Calculated properties

[r2SCAN+rVV10] SrHI (P4/nmm): calculated least direct gap slope with log volume = 4.26 eV, hydrostatic bulk modulus = 16.5 GPa
[r2SCAN+rVV10 shifted to the HSE06 gap] Na3Sr3BiSb2 (P-62m): refractive index at 589 nm (across c) = 3.91, refractive index at 589 nm (along c) = 3.72